Task: estimate the r2SCAN+SOC result for a neutral Al$_\text{Ru}$ center (next to 6 Al, 6 Ru and 2 Ta) in TaRu$_{5}$Al$_{4}$ (space group P-1) (30-atom host supercell, chemical potentials taken from the elemental phases) (remark: doubtful: it includes the strain energy of another functional's geometry).
Answer: formation enthalpy 0.5 eV

Task: estimate the WC result for a neutral Va$_\text{Sr}$ center in Sr$_{2}$MgPoO$_{6}$ (space group C2/m) (30-atom host supercell, chemical potentials taken from the elemental phases) (remark: doubtful: it includes the strain energy of another functional's geometry).
Answer: formation enthalpy 10.0 eV

Q: What does r2SCAN+D3(BJ) give for a neutral Va$_\text{O}$ center (site 1 of 3) in KH$_{3}$Cu$_{2}$P$_{2}$O$_{8}$F$_{2}$ (space group C2/m) (36-atom host supercell, chemical potentials taken from the elemental phases) (remark: doubtful: the run may have ended in a false, metastable or unconverged electronic or spin state)?
A: The formation enthalpy is 3.5 eV.

Q: What does r²SCAN give for a neutral Va$_\text{Se}$ center in Cs$_{2}$SeCl$_{6}$ (cesium hexachloroselenate(IV)) (space group Fm-3m) (36-atom host supercell, chemical potentials taken from the elemental phases)?
A: The formation enthalpy is 4.7 eV.

Task: estimate the HSE06 result for a neutral Va$_\text{As}$ center (6-fold site) in BaSrZnAs$_{2}$ (space group Cmc2$_{1}$) (30-atom host supercell, chemical potentials taken from the elemental phases) (remark: doubtful: it includes the strain energy of another functional's geometry).
Answer: formation enthalpy 3.3 eV

Q: What does r²SCAN give for a neutral Va$_\text{Ti}$ center (site 3 of 3) in Ti$_{5}$In$_{6}$ (space group Immm) (33-atom supercell, Ti-rich conditions)?
A: The formation enthalpy is 1.5 eV.

Task: estimate the SevenNet-l3i5 (machine-learned potential) result for a neutral Va$_\text{Te}$ center (next to 3 Be and 1 Zn) in Be$_{3}$HgZn$_{2}$Te$_{6}$ (space group P3m1) (36-atom host supercell, chemical potentials taken from the elemental phases).
Answer: formation enthalpy 3.0 eV

Q: What does PBEsol give for a neutral Se vacancy (site 2 of 3) in La8Ge3Se5 (space group R-3m) (32-atom cell, from the pure elements)?
A: The formation enthalpy is 4.9 eV.

Task: estimate the HSE06+D3(BJ) result for a neutral Va$_\text{W}$ center (8-fold site) in W$_{6}$PCl$_{17}$ (space group Imm2) (24-atom host supercell, chemical potentials taken from the elemental phases) (remark: doubtful: it includes the strain energy of another functional's geometry).
Answer: formation enthalpy 2.6 eV

Q: What does PBEsol give for a neutral V vacancy (site 3 of 5) in V12Al3Ge (space group Pmmm) (32-atom cell, from the pure elements)?
A: The formation enthalpy is 2.5 eV.

Task: estimate the PBEsol result for a neutral In$_\text{i}$ center in Y$_{6}$RhIn$_{2}$ (space group P-62m) (27-atom host supercell, chemical potentials taken from the elemental phases).
Answer: formation enthalpy 0.3 eV

Task: estimate the BEEF-vdW result for a neutral H$_\text{i}$ center in ordered Cd$_{0.5}$Hg$_{0.5}$Se$_{0.75}$Te$_{0.25}$ (space group P3m1) (32-atom host supercell, chemical potentials taken from the elemental phases) (remark: doubtful: it includes the strain energy of another functional's geometry).
Answer: formation enthalpy 1.3 eV

Q: What does rVV10 give for the neutral point defect V_Hf (site 1 of 2) in trigonal Hf2Ta2SSe7 (space group P3m1, #156) (relative to the pure elements, supercell of 36 atoms)?
A: The formation enthalpy is 6.0 eV.

Task: estimate the HSE06 result for a neutral Xe interstitial in Y8Te (space group P-62m) (27-atom cell, Y-rich) (remark: doubtful: it includes the strain energy of another functional's geometry).
Answer: formation enthalpy 4.6 eV

Q: What does PBEsol give for a neutral In$_\text{Al}$ center (site 1 of 2) in ordered In$_{0.6}$Al$_{0.4}$Sb (space group Cm) (30-atom host supercell, chemical potentials taken from the elemental phases)?
A: The formation enthalpy is 0.0 eV.

Task: estimate the rev-vdW-DF2 result for a neutral Va$_\text{Y}$ center (site 1 of 2) in LaY$_{3}$Te$_{4}$ (space group Cmmm) (48-atom host supercell, chemical potentials taken from the elemental phases) (remark: doubtful: it includes the strain energy of another functional's geometry).
Answer: formation enthalpy 0.5 eV